{"formula": "Sc2O2Se", "sg": "I-4m2, #119", "xc": "PBE", "lowest zone-center optical phonon frequency (negative if imaginary) [cm^-1]": 67.12}
{"formula": "Pb3SnSeTe3", "sg": "P4/mmm", "xc": "GFN1-xTB (tight binding)", "lowest zone-center optical phonon frequency (negative if imaginary) [cm^-1]": -64.03}
{"formula": "Hg3STe2", "sg": "P3m1, #156", "xc": "Stillinger-Weber (force field)", "lowest zone-center optical phonon frequency (negative if imaginary) [cm^-1]": 32.86}
{"formula": "InGaPSb", "sg": "Pmm2, #25", "xc": "SevenNet-l3i5 (machine-learned potential)", "lowest zone-center optical phonon frequency (negative if imaginary) [cm^-1]": 73.02}
{"formula": "CaCd2Sb2", "sg": "P-3m1, #164", "xc": "PBE", "lowest zone-center optical phonon frequency (negative if imaginary) [cm^-1]": 45.91}
{"formula": "Mg2SiO4", "sg": "P-3m1", "case": "-1% uniaxial strain along [0001]", "xc": "PBEsol", "lowest zone-center optical phonon frequency (negative if imaginary) [cm^-1]": 147.8}
{"formula": "BaCaMg4As4", "sg": "P2/m", "case": "-2.4% biaxial strain in the (001) plane, other dimensions held", "xc": "PBEsol", "lowest zone-center optical phonon frequency (negative if imaginary) [cm^-1]": 90.48}
{"formula": "CuPt-type InGaAs2", "case": "-1.5% biaxial strain in the (0001) plane", "xc": "PET-OMAD-S (machine-learned potential)", "lowest zone-center optical phonon frequency (negative if imaginary) [cm^-1]": 41.12}
{"formula": "MgZn3GeO6", "sg": "R3m, #160", "xc": "SevenNet-l3i5 (machine-learned potential)", "lowest zone-center optical phonon frequency (negative if imaginary) [cm^-1]": 52.57}
{"formula": "SiGe", "sg": "R-3m, #166", "xc": "PBEsol", "lowest zone-center optical phonon frequency (negative if imaginary) [cm^-1]": 83.09}
{"formula": "W2MoSi6", "sg": "C2/m, #12", "case": "+0.5% biaxial strain in the (010) plane", "xc": "MACE-MPA-0 (machine-learned potential)", "lowest zone-center optical phonon frequency (negative if imaginary) [cm^-1]": 117.0}
{"formula": "SnHgS2", "sg": "Pm, #6", "xc": "rVV10", "lowest zone-center optical phonon frequency (negative if imaginary) [cm^-1]": 35.14}
{"formula": "α-quartz SiO2", "sg": "P3_121, #152", "xc": "Tersoff (force field)", "lowest zone-center optical phonon frequency (negative if imaginary) [cm^-1]": 141.0}
{"formula": "HgZnS2", "sg": "P3m1, #156", "case": "-1.2% biaxial strain in the (0001) plane", "xc": "Stillinger-Weber (force field)", "lowest zone-center optical phonon frequency (negative if imaginary) [cm^-1]": 72.44}
{"formula": "WMo", "sg": "Cmme, #67", "case": "+2% biaxial strain in the (010) plane", "xc": "PBE", "lowest zone-center optical phonon frequency (negative if imaginary) [cm^-1]": 90.63}
{"formula": "SrHg2PAs", "sg": "P4mm, #99", "xc": "PET-OMAD-S (machine-learned potential)", "lowest zone-center optical phonon frequency (negative if imaginary) [cm^-1]": 15.75}
{"formula": "CoPdF4", "sg": "Cmmm, #65", "xc": "SevenNet-l3i5 (machine-learned potential)", "lowest zone-center optical phonon frequency (negative if imaginary) [cm^-1]": 58.31}
{"formula": "HfZrTiO6", "sg": "Imm2, #44", "xc": "MACE-MPA-0 (machine-learned potential)", "lowest zone-center optical phonon frequency (negative if imaginary) [cm^-1]": -133.5}
{"formula": "MgSiNSb", "sg": "P3m1, #156", "case": "-1% uniaxial strain along [0001]", "xc": "revPBE", "lowest zone-center optical phonon frequency (negative if imaginary) [cm^-1]": 122.2}
{"formula": "wurtzite MgO", "xc": "PBEsol", "lowest zone-center optical phonon frequency (negative if imaginary) [cm^-1]": 190.6}
{"formula": "Sn2Ge3Si3", "sg": "R3m", "xc": "PET-OMAD-S (machine-learned potential)", "lowest zone-center optical phonon frequency (negative if imaginary) [cm^-1]": 35.88}
{"formula": "Ca4SbBiO", "sg": "I4mm", "xc": "PBE", "lowest zone-center optical phonon frequency (negative if imaginary) [cm^-1]": 65.58}
{"formula": "Ruddlesden-Popper Ba2SnO4", "sg": "I4/mmm", "case": "+3% biaxial strain in the (001) plane", "xc": "RPBE", "lowest zone-center optical phonon frequency (negative if imaginary) [cm^-1]": 69.06}
{"formula": "SnGeSeTe", "sg": "R3m", "case": "+2% uniaxial strain along [0001]", "xc": "MACE-MPA-0 (machine-learned potential)", "lowest zone-center optical phonon frequency (negative if imaginary) [cm^-1]": 55.67}
{"formula": "BaSrFeH6", "sg": "F-43m, #216", "xc": "PBEsol", "lowest zone-center optical phonon frequency (negative if imaginary) [cm^-1]": 117.2}
{"formula": "TiW", "sg": "Cmmm, #65", "case": "+1% biaxial strain in the (010) plane", "xc": "EAM (force field)", "lowest zone-center optical phonon frequency (negative if imaginary) [cm^-1]": 101.0}
{"formula": "TaVN2", "sg": "Pmm2, #25", "case": "-2% uniaxial strain along [100]", "xc": "PBE", "lowest zone-center optical phonon frequency (negative if imaginary) [cm^-1]": 235.3}
{"formula": "KCrO2", "sg": "R-3m, #166", "xc": "r2SCAN", "remark": "not the ground state", "lowest zone-center optical phonon frequency (negative if imaginary) [cm^-1]": 140.0}
{"formula": "MgC12", "case": "2D sheet", "xc": "PET-OMat-S (machine-learned potential)", "lowest zone-center optical phonon frequency (negative if imaginary) [cm^-1]": 41.70}
{"formula": "NbMo", "sg": "Cmmm, #65", "case": "+3% biaxial strain in the (100) plane, other dimensions held", "xc": "r2SCAN", "lowest zone-center optical phonon frequency (negative if imaginary) [cm^-1]": 184.5}
{"formula": "CaSbI", "sg": "Fmmm, #69", "xc": "LDA", "lowest zone-center optical phonon frequency (negative if imaginary) [cm^-1]": 43.78}
{"formula": "RhNiAl2", "sg": "P4/mmm, #123", "case": "-3.6% biaxial strain in the (001) plane, other dimensions held", "xc": "PBEsol", "lowest zone-center optical phonon frequency (negative if imaginary) [cm^-1]": 175.9}